First-principles data

When gaseous MgF(NH2) (name: amidofluoromagnesium) is calculated with binary-encounter-Bethe (BEB) theory on Hartree-Fock orbitals with an ωB97M-V threshold (remark: not checked against measurements), the electron-impact ionization rate coefficient (Maxwellian electrons, kT = 2 eV) is 1.9e-16 m³/s, the electron-impact ionization rate coefficient (Maxwellian electrons, kT = 3 eV) is 1.3e-15 m³/s, the electron-impact ionization rate coefficient (Maxwellian electrons, kT = 5 eV) is 8.1e-15 m³/s and the electron-impact ionization rate coefficient (Maxwellian electrons, kT = 10 eV) is 4.1e-14 m³/s. When a Zn atom (bonded to 4 O; 2.39 Å from the defect) at interstitial H (charge +1; as a hydroxyl; nearest metals Zn at 2.4 Å, In at 2.7 Å, Ga at 2.8 Å, In at 2.8 Å and Zn at 3.0 Å) in non-crystalline In–Ga–Zn oxide with [In]:[Ga]:[Zn] = 5:1:3 is calculated with HSE06 on r²SCAN geometries (remark: such values missed their lab check; a learned potential made the glass), the quadrupole coupling C_Q of ⁶⁷Zn is 19.2 MHz.